| Crystal | Symmetry | Case | measured | Functional | Remark | Result |
|---|---|---|---|---|---|---|
| Ta2VMn | P2/m | - | - | MACE-MPA-0 (machine-learned potential) | - | G_VRH 79.20 GPa; Young's modulus E in the Hill approximation 212.1 GPa; polycrystalline Poisson's ratio ν (Hill average) 0.339; longitudinal sound velocity vl (polycrystalline) 5.070 km/s; S-wave velocity of the polycrystalline material 2.501 km/s; ΘD (elastic) 336.5 K |
| TaP | P63/mmc | at 7.5 GPa | - | DFT (PBEsol) | - | volume per atom 14.9 A^3/atom |
| Mg2TiSnO6 | R3 | -3.6% biaxial strain in the (10-10) plane | - | DFT (PBEsol) | - | directional harmonic mean hole mass ⟨1/mh*⟩⁻¹ 1.862 m₀; energy difference ΔE with respect to the unstrained lattice 25.65 meV/atom; average in-plane normal stress (+ tensile, − compressive) -10.59 GPa |
| In2GaAlSe6 | P-6m2 | - | - | revPBE+D3(BJ) | - | volume per atom 24.2 A^3/atom |
| CoNi3Si4 | R3 | +3% biaxial strain in the (0001) plane, other dimensions held | - | PET-OMAD-S (machine-learned potential) | - | energy difference ΔE with respect to the unstrained lattice 24.57 meV/atom; average in-plane normal stress (+ tensile, − compressive) 11.12 GPa |
| cubic Laves phase ZrMn2 | - | - | - | SevenNet-0 (machine-learned potential) | - | volume per atom 14.5 A^3/atom |
| ordered ZnS0.8Se0.2 | R3m | at 12 GPa | - | DFT (PBEsol) | - | directional harmonic mean hole mass ⟨1/mh*⟩⁻¹ 0.396 m₀ |
| HfS2 | P-3m1 | on the lattice of HfSe2 | - | r2SCAN meta-GGA | - | CBM effective mass 0.77 m₀ |
| Na2SrSiS4 | I-4 | - | - | r2SCAN meta-GGA | - | volume per atom 24.9 A^3/atom |
| MnFeBr4 | - | sheet, +2% uniaxial strain in its plane, at right angles to a shortest lattice vector | - | MACE-MPA-0 (machine-learned potential) | - | energy difference ΔE with respect to the unstrained lattice 1.391 meV/atom; uniaxial membrane stress (negative in compression) 0.516 N/m |
| SrPbHfTiO6 | Pmmm | -3% biaxial strain in the (001) plane | - | DFT (PBEsol) | - | length of lattice vector a 3.910 Å; b 5.466 Å; c-axis lattice parameter 5.793 Å; crystallographic density Dx 8.278 g/cm^3; average nearest-neighbor distance 2.101 Å; min. Ti–1NN distance 1.936 Å |
| SrLa | R-3m | - | - | AM05 | without LO-TO splitting | highest Γ-point phonon frequency 112 cm-1 |
| ilmenite CdSnO3 | R-3 | - | - | DFT-LDA | - | volume per atom 12.6 A^3/atom |
| IrCo3Si4 | R3 | +1% uniaxial strain along [0001] | - | rVV10 | - | energy difference ΔE with respect to the unstrained lattice 1.035 meV/atom; axial stress under uniaxial loading (tensile positive) 2.775 GPa |
| TiO2 | P42/nmc | - | TiO2 (rutile, P42/mnm): highest zone-centre phonon = 826 cm⁻¹ (Raman-active B2g mode) | DFT (PBEsol) | without LO-TO splitting | highest Γ-point phonon frequency 674 cm-1 |
| InAlAsSb | R3m | - | - | DFT (PBEsol) | - | formation enthalpy -0.13 eV atom⁻¹ |
| TaOS | Pmn21 | - | - | DFT (PBEsol) | - | crystallographic density Dx 8.294 g/cm^3; average nearest-neighbor distance 2.101 Å; length of lattice vector a 3.097 Å; b 5.639 Å; c-axis lattice parameter 5.251 Å; average S-site bond length (3 nearest neighbors) 2.426 Å |
| ScGaAl2N4 | P-42m | - | - | DFT (PBEsol) | without LO-TO splitting | highest Γ-point phonon frequency 699 cm-1 |
| TaPO | P21/c | - | - | r2SCAN meta-GGA | - | average P-site bond length (4 nearest neighbors) 2.575 Å |
| BaHfO2S | P4/mmm | - | - | DFT (PBEsol) | doubtful | directional harmonic mean hole mass ⟨1/mh*⟩⁻¹ 1.422 m₀ |
| KYS2 | R-3m | +1% uniaxial strain along [11-20] | - | DFT (PBEsol) | - | directional harmonic mean hole mass ⟨1/mh*⟩⁻¹ 0.541 m₀; energy difference ΔE with respect to the unstrained lattice 0.579 meV/atom; axial stress under uniaxial loading (tensile positive) 0.783 GPa |
| Ti7NbN8 | C2/m | - | - | rSCAN | - | volume per atom 9.6 A^3/atom |
| ordered Cd0.25Zn0.75O | Cm | - | - | SevenNet-0 (machine-learned potential) | - | formation enthalpy -1.34 eV atom⁻¹ |
| NbMo3 | P2/m | - | - | SevenNet-0 (machine-learned potential) | - | volume per atom 16.5 A^3/atom |